WC predicts that the beryllium zinc telluride BeZnTe2 [Pmc21] (remark: doubtful: it includes the strain energy of another functional's geometry) has a structural energy difference relative to the P-4m2 form of 1.50 meV/atom. DFT (PBEsol) predicts that Cd2SSe [P3m1] has a structural energy difference relative to the P-4m2 form of 1.44 meV/atom. LDA (VWN) gives CuPt-ordered InGaP2 [R3m] (remark: doubtful: it includes the strain energy of another functional's geometry) a structural energy difference relative to the P-4m2 form of 12.19 meV/atom. SCAN predicts that the gallium aluminum nitride GaAlN2 [P3m1] (remark: doubtful: it includes the strain energy of another functional's geometry) has a structural energy difference relative to the P-4m2 form of -5.92 meV/atom.